Calculated properties

* GaGe₂La₂ [C2/m]: r²SCAN electrical resistivity of a square nanowire 8 nm wide at room temperature (r2SCAN, with any SOC correction) 144.3 μΩ cm, Drude relaxation time at room temperature (r2SCAN, with any spin-orbit correction) 17.0 fs, electrical resistivity due to phonon scattering at 77 K in the Ziman approximation, using r2SCAN with any correction for spin-orbit interaction 15.55 μΩ cm, Drude plasma frequency from r2SCAN, SOC-corrected where applicable 1.85 eV, r2SCAN phonon-limited temperature coefficient of resistivity α at room temperature with any correction for spin-orbit coupling 0.351 % per K, resistivity anisotropy ρ_max/ρ_min 1.81